Calculated properties

- α-cristobalite SiO<sub>2</sub>(101) surface with 4.9 single silanols/nm², etch step (*O)3GeF + H2O(g) → (*O)2GeF(OH) + *OH (H2O breaking the Ge-O back bond; Ge in place of the reacting Si atom), cell area 1.63 nm²: r²SCAN+rVV10 (remark: charges from the smooth valence density) Bader charge Q<sub>B</sub> (reacting Ge, TS) 2.60 e, Bader charge Q<sub>B</sub> (reacting H, TS) 0.65 e